r2SCAN on r2SCAN+rVV10 geometries predicts that a C atom (bonded to 2 H, O and C; one of 3 alike) of intact adsorbed (3-aminopropyl)triethoxysilane on O-precovered Ru(0001) (0.25 ML, hcp sites, 2×2) (surface concentration Γ = 0.57 nm⁻²) has an initial-state Bader charge of C (no core hole) of 0.50 e and a spread of the C 1s initial-state shifts across like atoms (highest minus lowest) of 0.16 eV. r2SCAN gives an added carbon atom in amorphous Ru72B28 (in one cell, at the highest saddle of the easiest endless path, with nearby atoms Ru 1.92, Ru 1.96, Ru 2.01, Ru 2.03, Ru 2.05 Å away) (remark: a learned potential made the glass) a C Bader charge of -0.71 e, an approximate volume change per added C atom of 9.3 Å^3 and a max. host atom displacement (Ru moves most) of 0.61 angstrom. r2SCAN on r2SCAN+rVV10 geometries gives a C atom (bonded to H and 2 C; one of 5 alike) of intact adsorbed aniline on amorphous Ta2O5 with a surface OH density of 4.7 nm⁻² (surface concentration Γ = 0.79 nm⁻²) (remark: one small patch, and a learned potential made the glass; the surface is metastable, as it has a lower form) an initial-state Bader charge of C (no core hole) of 0.03 e, a Bader charge on core-ionised C, counting the hole's positive charge of -1.22 e, an adsorbate's uptake of Bader electrons in response to core ionisation (overstates the charge transfer) of 0.10 and a spread of the C 1s initial-state shifts across like atoms (highest minus lowest) of 0.20 eV. r2SCAN on r2SCAN+rVV10 geometries gives a C atom (in a molecule with no bond to the surface; bonded to 2 F and C; one of 2 alike) of intact adsorbed hexafluorobutadiene on amorphous Al2O3 with a surface OH density of 7.2 nm⁻² (surface concentration Γ = 0.90 nm⁻²) (remark: one small patch, and a learned potential made the glass; the surface is metastable, as it has a lower form) an initial-state Bader charge of C (no core hole) of 1.09 e, a Bader charge on core-ionised C, counting the hole's positive charge of 0.31 e, an adsorbate's uptake of Bader electrons in response to core ionisation (overstates the charge transfer) of 0.08 and a spread of the C 1s initial-state shifts across like atoms (highest minus lowest) of 0.14 eV. r2SCAN on r2SCAN+rVV10 geometries gives a C atom (bonded to 3 H and B, and to Ti of the surface; one of 2 alike) of intact adsorbed BMe3 on bare TiN(100) surface (surface concentration Γ = 0.86 nm⁻²) an initial-state Bader charge of C (no core hole) of -0.68 e. r2SCAN on r2SCAN+rVV10 geometries predicts that a C atom (in C11H24HfN3; bonded to 3 H and N; one of 6 alike) of reacted HfCp(NMe2)3 (turned into C11H24HfN3 (with H from the slab, on O)) on OH- and H-passivated Ge(100)-2×1 (one of each per dimer, OH lining one side of the row and H the other) (surface concentration Γ = 0.78 nm⁻²) (remark: other products may be lower) has an initial-state Bader charge of C (no core hole) of 0.30 e, a Bader charge on core-ionised C, counting the hole's positive charge of -0.76 e, an adsorbate's uptake of Bader electrons in response to core ionisation (overstates the charge transfer) of 0.11 and a spread of the C 1s initial-state shifts across like atoms (highest minus lowest) of 0.75 eV. r2SCAN on r2SCAN+rVV10 geometries predicts that a C atom (in C2H6Ga; bonded to 3 H and Ga, and to Ta of the surface) of the adsorbed product of the step GaMe3 → GaMe2* + Me* on bare (110)-oriented tantalum surface (surface concentration Γ = 0.81 nm⁻²) (remark: the product may have lower forms) has an initial-state Bader charge of C (no core hole) of -0.54 e, a Bader charge on core-ionised C, counting the hole's positive charge of -1.27 e and an adsorbate's uptake of Bader electrons in response to core ionisation (overstates the charge transfer) of 0.67. r2SCAN on r2SCAN+rVV10 geometries predicts that a C atom (bonded to N and 3 C; one of 2 alike) of intact adsorbed SiH2(NHtBu)2 on uncovered, distorted (100) face of TaN in its cubic phase (surface concentration Γ = 0.65 nm⁻²) (remark: the thin slab distorts; the surface is metastable, as it has a lower form; the hole is probably overscreened in this small cell) has a Bader charge on core-ionised C, counting the hole's positive charge of -0.70 e and an adsorbate's uptake of Bader electrons in response to core ionisation (overstates the charge transfer) of 0.43. r2SCAN on r2SCAN+rVV10 geometries gives a C atom (in CH3; bonded to 3 H, and to Pt of the surface; one of 2 alike) of reacted AlMe3 (split into CH3Al (on Pt) and 2 × CH3 (on Pt)) on bare (111)-oriented platinum surface (surface concentration Γ = 0.94 nm⁻²) (remark: other products may be lower) an initial-state Bader charge of C (no core hole) of -0.14 e, a Bader charge on core-ionised C, counting the hole's positive charge of -1.05 e, an adsorbate's uptake of Bader electrons in response to core ionisation (overstates the charge transfer) of 0.76 and a spread of the C 1s initial-state shifts across like atoms (highest minus lowest) of 0.06 eV. r2SCAN on r2SCAN+rVV10 geometries gives a C atom (bonded to H, C and 2 Co, and to 3 Mo of the surface) of intact adsorbed dicobalt hexacarbonyl tert-butylacetylene on bare (110)-oriented molybdenum surface (surface concentration Γ = 0.65 nm⁻²) (remark: partly dissociated, with a bond stretched by over 18%) an initial-state Bader charge of C (no core hole) of -0.79 e, a Bader charge on core-ionised C, counting the hole's positive charge of -1.32 e and an adsorbate's uptake of Bader electrons in response to core ionisation (overstates the charge transfer) of 0.96. r2SCAN on r2SCAN+rVV10 geometries predicts that a C atom (in a molecule with no bond to the surface; bonded to H, 2 C and Hf; one of 8 alike) of intact adsorbed Hf(MeCp)2Me(OMe) on β-Si3N4(0001) with 6.0 NH2 and 6.0 NH per nm² (coverage 0.67 per nm²) has an initial-state Bader charge of C (no core hole) of -0.18 e, a Bader charge on core-ionised C, counting the hole's positive charge of -1.29 e, an adsorbate's uptake of Bader electrons in response to core ionisation (overstates the charge transfer) of 0.05 and a spread of the C 1s initial-state shifts across like atoms (highest minus lowest) of 0.21 eV. r2SCAN on r2SCAN+rVV10 geometries gives a C atom (bonded to 3 H and N; one of 8 alike) of intact adsorbed Sn(NMe2)4 on dried amorphous SiO2 substrate with exposed, strained silicon sites and 1.4 × 10¹⁴ free OH groups per cm² (surface concentration Γ = 0.69 nm⁻²) (remark: one small patch, and a learned potential made the glass; the surface is metastable, as it has a lower form) an initial-state Bader charge of C (no core hole) of 0.29 e, a Bader charge on core-ionised C, counting the hole's positive charge of -0.78 e, an adsorbate's uptake of Bader electrons in response to core ionisation (overstates the charge transfer) of 0.12 and a spread of the C 1s initial-state shifts across like atoms (highest minus lowest) of 0.53 eV.